First-principles data

Task: estimate the r2SCAN result for rhombohedral As1 I1 Sr2 (R-3m).
Answer: harmonic average of the effective mass of holes over crystal directions 0.727 m0, Hill-averaged shear modulus G_H 18.47 GPa, E_VRH 45.72 GPa, elastic constant C11 60.16 GPa and elastic constant C12 16.53 GPa

Q: What does optB88-vdW give for monoclinic digallium tetrabromide (GaBr₂) (Cm)?
A: The harmonic average of the effective mass of holes over crystal directions is 0.848 m0.

Task: estimate the PBEsol result for a two-dimensional structure of Pb2 Se1 Te1 (remark: doubtful).
Answer: harmonic average of the effective mass of holes over crystal directions 0.133 m0

Q: What does optB88-vdW give for trigonal barium zinc oxide (BaZnO₂) (P3₁21)?
A: The harmonic average of the effective mass of holes over crystal directions is 2.478 m0.

Task: estimate the AM05 result for monoclinic Cs2 In1 Sb1 (P2₁/m).
Answer: harmonic average of the effective mass of holes over crystal directions 0.968 m0

Q: What does r2SCAN give for tetragonal Ag1 B2 Li1 S4 (I-4)?
A: The harmonic average of the effective mass of holes over crystal directions is 1.073 m0.

Task: estimate the PBEsol result for tetragonal O4 Sn2 Ti1 (P4₂/mbc) (uniaxially strained by +1.5% along [110]).
Answer: harmonic average of the effective mass of holes over crystal directions 0.776 m0, energy relative to the unstrained structure 1.000 meV atom⁻¹ and σ_uniaxial (tensile > 0) 1.621 GPa

Task: estimate the TASK result for triclinic C₁₀H₄N₂S₂ (P-1) (at 4 GPa).
Answer: harmonic average of the effective mass of holes over crystal directions 1.254 m0

Task: estimate the r2SCAN+rVV10 result for K2PbTa2O7 (I4/mmm).
Answer: harmonic average of the effective mass of holes over crystal directions 1.111 m0

Task: estimate the PBEsol result for monoclinic Ge1 Mg2 O6 Si1 (C2/m) (remark: doubtful).
Answer: harmonic average of the effective mass of holes over crystal directions 2.018 m0

Task: estimate the r2SCAN result for cubic Li1 Ni1 Sc1 Si1 (F-43m).
Answer: harmonic average of the effective mass of holes over crystal directions 0.394 m0, Hill-averaged shear modulus G_H 82.00 GPa, E_VRH 199.7 GPa, elastic constant C11 206.8 GPa and elastic constant C12 73.60 GPa

Task: estimate the r2SCAN result for Lu2ScAgO6 (P-1) (remark: doubtful).
Answer: harmonic average of the effective mass of holes over crystal directions 1.458 m0